DFT results

We ran r2SCAN0 on Ba2Hg(BO3)2 [Pbcn] and found that its calculated energy band gap is 5.13 eV.